CdCsO₄TiTl in I4̄ / MACE-MPA-0 (machine-learned potential) (remark: doubtful: the cell and its end members may not have kept one structure) / formation energy referenced to the I4̄ phases of Cs₂CdTiO₄ and Tl₂CdTiO₄: 9.279 meV per atom
Cd₂Cs₃O₈Ti₂Tl in P4̄ / PBEsol (remark: doubtful: the cell and its end members may not have kept one structure) / formation energy referenced to the I4̄ phases of Cs₂CdTiO₄ and Tl₂CdTiO₄: 0.915 meV per atom